Task: estimate the r²SCAN result for Mo₂Ti₃Si₃ (Amm2, orthorhombic).
Answer: volume per atom 14.7 Å3/atom

Q: What does r²SCAN give for Ga₂CuTi₃ (Cmmm, orthorhombic)?
A: The volume per atom is 15.2 Å3/atom.